Calculated properties

[HSE06 (partly with r²SCAN force constants) + T-matrix and Boltzmann transport] 4H-CSi [#186], Ru_Si center, 4H phase, defect on the Si h site, charge state +1, 1 unpaired spin, without free-carrier scattering, orientationally averaged (remark: the same calculation in r2SCAN missed its lab check on dopants that give free carriers; the defect's scattering is probably a little low; leaves out scattering by the defect's spin or reorientation; rough, as its electronic state depends on the k-points; the force constants are rough): lattice thermal conductivity at 300 K (1e17 defects/cm³) = 466 W/(m K), lattice thermal conductivity at 300 K (1e18 defects/cm³) = 431 W/(m K), lattice thermal conductivity at 300 K (1e19 defects/cm³) = 328 W/(m K), lattice thermal conductivity at 300 K (1e20 defects/cm³) = 174 W/(m K)
[r²SCAN + T-matrix and Boltzmann transport] GaInO₄Zn [#160], Li_Ga center, modeled as ordered, q = -2 defects at 1E20/cm³, no phonon scattering by electrons or holes (remark: this method missed its lab check on dopants that give free carriers; the defect's scattering is probably a little low; the real, disordered material conducts heat much less well): lattice thermal conductivity at 300 K (along c) = 14.9 W/(m K)